Simulation summary

1. In3TeSeS, isolated sheet: PBEsol ionization energy 5.61 eV
2. zinc thioaluminate, 2D sheet: SCAN ionization energy 5.33 eV
3. ordered InTe<sub>0.5</sub>Se<sub>0.5</sub>, 2D sheet, isotropic in-plane strain of -1%: HSE06 ionization energy 5.60 eV
4. thallium gallium diselenide, 2D sheet: PBE (remark: doubtful) ionization energy 5.15 eV
5. Bi<sub>2</sub>SeTe<sub>2</sub>, 2D sheet: r²SCAN ionization energy 5.58 eV
6. HfPtSe<sub>2</sub>Te<sub>2</sub>, 2D sheet, isotropic in-plane strain of +1.5%: LDA (remark: doubtful) ionization energy 5.09 eV
7. ordered W<sub>0.5</sub>Mo<sub>0.5</sub>O<sub>3</sub>, 2D sheet, isotropic in-plane strain of +2.4%: HSE03 (remark: doubtful) ionization energy 8.77 eV
8. SnPt2Te6, sheet: LDA ionization energy 4.92 eV
9. antimony(III) telluride, 2D sheet, isotropic in-plane strain of +3%: HSE03 ionization energy 5.31 eV
10. tin(II) iodide, 2D sheet: SCAN ionization energy 5.99 eV
11. SnTe<sub>2</sub>Zn, 2D sheet, isotropic in-plane strain of +1.5%: PBEsol (remark: doubtful) ionization energy 5.72 eV
12. zirconium nitride bromide, 2D sheet, isotropic in-plane strain of -1%: LDA ionization energy 6.50 eV
13. boron antimonide, 2D sheet: PBEsol ionization energy 4.57 eV
14. PtSe<sub>4</sub>Sn, 2D sheet: r²SCAN ionization energy 5.74 eV
15. PtS2, sheet: r²SCAN ionization energy 6.64 eV
16. SnGeSb4Te8, sheet: PBEsol ionization energy 4.82 eV